First-principles data

Within derived from HSE06, and from the study of a defect (r²SCAN, against HSE06's band edges), the hydrogen interstitial in Cs<sub>2</sub>GaAlTi<sub>2</sub>O<sub>8</sub> [P2<sub>1</sub>] is found to have a formation energy of H⁺ at hydrogen's donor level of 1.87 eV.
Within derived from HSE06, and from the study of a defect (r²SCAN, against HSE06's band edges), the hydrogen interstitial in LiGa<sub>2</sub>Al<sub>3</sub>O<sub>8</sub> [P4<sub>3</sub>32] is found to have a formation energy of H⁺ at hydrogen's donor level of 2.71 eV.
The hydrogen interstitial in ScGa<sub>3</sub>O<sub>6</sub> [Cm] was studied in derived from HSE06, and from the study of a defect (r²SCAN, against HSE06's band edges), where its formation energy of H⁺ at hydrogen's donor level equals 1.99 eV.
The hydrogen interstitial in Li<sub>2</sub>Ga<sub>2</sub>TiGeO<sub>8</sub> [P2<sub>1</sub>2<sub>1</sub>2<sub>1</sub>] was studied in derived from HSE06, and from the study of a defect (r²SCAN, against HSE06's band edges, with one trapped carrier's self-interaction removed), and from the study of a defect (r²SCAN, against HSE06's band edges), where its formation energy of H⁺ at hydrogen's donor level equals 1.43 eV.
Within derived from HSE06, and from the study of a defect (r²SCAN, against HSE06's band edges), the hydrogen interstitial in perovskite SmInO<sub>3</sub> (remark: 4f levels left out) is found to have a formation energy of H⁺ at hydrogen's donor level of 2.25 eV.
The hydrogen interstitial in ScInO<sub>3</sub> [R3c] was studied in derived from HSE06, and from the study of a defect (r²SCAN, against HSE06's band edges), where its formation energy of H⁺ at hydrogen's donor level equals 2.19 eV.
Within derived from HSE06, and from the study of a defect (r²SCAN, against HSE06's band edges), interstitial H in Zn2As2O7 [C2/c] is found to have a formation energy of H⁺ at hydrogen's donor level of 0.99 eV.
Interstitial H in bixbyite In2O3 [Ia-3] was studied in derived from HSE06, and from a hydrogen-like model (on r²SCAN's band mass), and from the study of a defect (r²SCAN, against HSE06's band edges), where its formation energy of H⁺ at hydrogen's donor level equals 0.81 eV.
The hydrogen interstitial in orthorhombic perovskite CdHfO<sub>3</sub> was studied in derived from HSE06, and from the study of a defect (r²SCAN, against HSE06's band edges), where its formation energy of H⁺ at hydrogen's donor level equals 1.98 eV.
The hydrogen interstitial in Nd<sub>2</sub>Be<sub>2</sub>O<sub>5</sub> [C2/c] was studied in derived from HSE06, and from the study of a defect (r²SCAN, against HSE06's band edges) (remark: 4f levels left out), where its formation energy of H⁺ at hydrogen's donor level equals 1.60 eV.
The hydrogen interstitial in Mg<sub>2</sub>ZnO<sub>3</sub> [I4/mmm] was studied in derived from HSE06, and from the study of a defect (r²SCAN, against HSE06's band edges, with one trapped carrier's self-interaction removed), and from the study of a defect (r²SCAN, against HSE06's band edges), where its formation energy of H⁺ at hydrogen's donor level equals 3.51 eV.
The hydrogen interstitial in Zn<sub>2</sub>TiO<sub>4</sub> [I-42d] was studied in derived from HSE06, and from the study of a defect (r²SCAN, against HSE06's band edges, with one trapped carrier's self-interaction removed), and from the study of a defect (r²SCAN, against HSE06's band edges), where its formation energy of H⁺ at hydrogen's donor level equals 1.68 eV.